Task: estimate the DFT (PBEsol) result for Pb substituting for Ge in CoTl2GeO6 in R3 (1 in 4).
Answer: substitution energy 2.46 eV